Calculated properties

r²SCAN+rVV10 gives FeNbSb half-Heusler a magnetic moment of 0.0 μ_B/atom.
LDA predicts that orthorhombic EuMnO3 has a magnetic moment of 0.7 μ_B/atom.
B3LYP predicts that BaF4Ni (Cmc2_1) (remark: in its own antiferromagnetic order) has a magnetic moment of 0.0 μ_B/atom.
vdW-DF-cx predicts that rutile-type CrO2 has a magnetic moment of 0.7 μ_B/atom. Measurements on CrO2 (P42/mnm) find a saturation moment per atom of 0.677 μB.
BEEF-vdW predicts that Ti4O7 (P-1) (remark: in its own antiferromagnetic order) has a magnetic moment of 0.0 μ_B/atom.
HSE06+D3 predicts that L21 Ru2SiV (remark: in its own antiferromagnetic order) has a magnetic moment of 0.0 μ_B/atom.
AM05 predicts that Co3S4 (Fd-3m) has a magnetic moment of 0.0 μ_B/atom.
BEEF-vdW gives C15 Fe2Zr (Fd-3m) a magnetic moment of 1.1 μ_B/atom. When it is measured, the saturation moment per atom is 1.07 μB (C15, 4.2 K).